Sc-Cu-Au-Ga compound Sc$_2$CuAuGa$_2$ in Pmc2$_1$, orthorhombic; DFT (LDA); density of states within about 0.4 eV of the Fermi energy: 0.574 states/eV per atom
Ca-Ru-Sn compound CaRu$_4$Sn$_6$ in I$\bar{4}$2m, tetragonal; rMS-RPBEl; density of states within about 0.4 eV of the Fermi energy: 0.683 states/eV per atom
Ti-Ni-Co-Al compound TiNiCo$_2$Al$_{10}$ in I4/mmm, tetragonal; optB88-vdW; density of states within about 0.4 eV of the Fermi energy: 0.415 states/eV per atom
CrB$_2$ (chromium boride) in P6$_3$/mmc, hexagonal, neutral point defect $\mathrm{B_{i}}$, 48-atom cell; MS1; density of states within about 0.4 eV of the Fermi energy: 0.285 states/eV per atom
Ti-Cu-Al compound Ti$_4$CuAl$_5$ in P3m1, trigonal, point defect $\mathrm{Zn_{Al}}$ (site 4 of 5), 1 in 20; DFT (r2SCAN); density of states within about 0.4 eV of the Fermi energy: 0.713 states/eV per atom
IrBi2O6 in Pc; DFT (LDA); density of states within about 0.4 eV of the Fermi energy: 0.514 states/eV per atom
Zr$_2$B (zirconium boride) in R$\bar{3}$m, rhombohedral, point defect $\mathrm{S_{B}}$, 1 in 8; r2SCAN+rVV10; density of states within about 0.4 eV of the Fermi energy: 0.673 states/eV per atom
Nb$_4$AuZnC$_2$ (niobium gold zinc carbide) in P$\bar{6}$m2, hexagonal, neutral point defect $\mathrm{C_{i}}$, 32-atom cell; r2SCAN+rVV10+SOC; density of states within about 0.4 eV of the Fermi energy: 0.408 states/eV per atom
PtTiNb2S8 in P3m1; BEEF-vdW; density of states within about 0.4 eV of the Fermi energy: 0.394 states/eV per atom
Ag5Cu2Au in Pmm2; mBEEF; density of states within about 0.4 eV of the Fermi energy: 0.269 states/eV per atom
Cu$_2$HgSnSe$_2$Te$_2$ in C2, monoclinic; DFT (r2SCAN); density of states within about 0.4 eV of the Fermi energy: 0.127 states/eV per atom
In2Ga2N3As in Cm, neutral F interstitial, 32-atom cell; r2SCAN+SOC; density of states within about 0.4 eV of the Fermi energy: 0.066 states/eV per atom
bcc W; hybrid DFT (HSE06); density of states within about 0.4 eV of the Fermi energy: 0.341 states/eV per atom
Mg2VO4 in Fd-3m; DFT (LDA); density of states within about 0.4 eV of the Fermi energy: 0.378 states/eV per atom; spin polarization near the Fermi level: 97.54 %; max. atomic spin moment m$_s$: 0.921 μB
LaB$_2$C in R$\bar{3}$m, rhombohedral, point defect $\mathrm{Sc_{La}}$ (3-fold site), 1 in 6; DFT (r2SCAN); density of states within about 0.4 eV of the Fermi energy: 0.259 states/eV per atom
Rh-Pt-Cu compound RhPt$_2$Cu$_8$ in C2/m, monoclinic; vdW-DF-C09; density of states within about 0.4 eV of the Fermi energy: 0.559 states/eV per atom